formula & symmetry & theory & remark & result \\
\hline
Mg10P4N13F(010) surface & Cm, no. 8 & DD-RSH-CAM, as a correction to r2SCAN+rVV10 & from the mean of two faces 1.4 eV apart & ionisation energy of the most stable surface (DD-RSH-CAM) 5.33 eV; electron affinity (EA) from the DD-RSH-CAM hybrid functional 0.41 eV \\
HgSnBi2(101) surface & Pmmn, no. 59 & r2SCAN+rVV10 & perhaps lowered by a distortion & surface energy per unit area 0.48 J/m² \\